Simulation summary

Calculations on the reaction Ga-O-H* + Sn(NMe2)4 → Ga-O-Sn(NMe2)3* + HNMe2 (next cycle's ligand exchange; following O-H* + GaMe3 → O-GaMe2* + CH4 and then O-GaMe2* + H2O → O-GaMe(OH)* + CH4 and then O-GaMe(OH)* + H2O → O-Ga(OH)2* + CH4; the grafted Ga is bonded to one O and one OH of the surface) on (101) surface of α-cristobalite SiO₂ with 4.9 Q³ silanols per nm² (cell area 1.63 nm²) with r²SCAN+rVV10 (remark: includes a rearrangement of the surface; the starting surface has a lower form) yield a ZPE correction to E_ads (before reaction) of 0.07 eV.